Simulation summary

We ran HSE on cubic barium hexafluorozirconate (Fm3̄m, No. 225) (biaxially strained by -2.25% in the (110) plane, cell otherwise fixed) and found that its ⟨dNN⟩ is 2.064 angstrom, its minimum first-shell coordination distance d_min of Ba is 2.507 angstrom and its longest Ba–neighbour distance in the first coordination sphere is 2.551 angstrom.
When K3AlF6 (I4/m) (on the lattice of Rb3AlF6) is calculated with HSE, the ⟨dNN⟩ is 2.128 angstrom and the average distance from the K site to the atoms in its nearest-neighbour shell is 2.928 angstrom.
We ran HSE on tetragonal Ba₂BiNbO₆ (I4/m, No. 87) (at the lattice parameters of Ba₂TlNbO₆) and found that its ⟨dNN⟩ is 2.140 angstrom and its average distance from the Bi site to its 6 nearest neighbors is 2.288 angstrom.
When alpha-cesium lead tribromide (-4.5% [001] uniaxial strain, lateral dimensions fixed) is calculated with GGA-PBEsol, the ⟨dNN⟩ is 3.105 angstrom, the minimum first-shell coordination distance d_min of Cs is 4.056 angstrom and the longest Cs–neighbour distance in the first coordination sphere is 4.148 angstrom.